HSE06 predicts that Ir4SbAs3Se4 (R3, #146) (remark: doubtful: it includes the strain energy of another functional's geometry) has an IrSbSe–IrAsSe mixing energy (P213 endmembers as reference) of 24.19 meV/atom.
WC gives Ir4Sb3AsSe4 (R3, #146) (remark: doubtful: it includes the strain energy of another functional's geometry) an IrSbSe–IrAsSe mixing energy (P213 endmembers as reference) of 21.94 meV/atom.
WC gives Ir2SbAsSe2 (P21, #4) (remark: doubtful: it includes the strain energy of another functional's geometry) an IrSbSe–IrAsSe mixing energy (P213 endmembers as reference) of 30.70 meV/atom.